Computed values

According to r2SCAN meta-GGA, Hf3ZrO8 [Amm2] (using the Hf3TiO8 cell parameters) has a calculated band gap of 5.05 eV.

According to HSE06 hybrid DFT, Cd4P6ICl [C2] has a calculated band gap of 1.91 eV.

At the rev-vdW-DF2 level, Pb2SbTaO6 [Pmm2] shows a calculated band gap of 0.62 eV.

At the DFT (PBE) level, InGa4As4Sb [R3m] shows a calculated band gap of 0.00 eV.